First-principles data

| formula | system | theory | remark | result |
|---|---|---|---|---|
| H-covered Si(110) surface | band of the bend of GeH bonded to three Si (2 modes per cell) at the reacting site before the step H* + H* → H2(g) (at two bonded surface atoms (Si-H and Ge-H)), 1.3 nm² cell | DFT-PBEsol | not checked against measurements; rough, from few k-points | per-cell infrared absorption intensity summed over x and y in the surface plane 340 km/mol |
| α-cristobalite SiO2(101) surface with 4.9 single silanol groups per nm² | band of the O-H stretch of OH bonded to Hf (the highest in wavenumber of 3 such; one mode per cell) at the reacting site before the step Hf-O-H* + SiH3(NiPr2) → Hf-O-SiH3* + HNiPr2 (earlier: HfCl4 binds at O-H and loses Cl as HCl, then H2O replaces the grafted group's Cl with OH, releasing HCl (three times)), 1.6 nm² cell | r2SCAN+rVV10 | not checked against measurements | IR intensity per cell with the field normal to the surface 100 km/mol |